DFT results

According to r²SCAN, $\mathrm{V_{Pd}}^{0}$ in CrB-type ZrPd (palladium chemical potential at its upper limit) has a defect formation energy of 2.80 eV.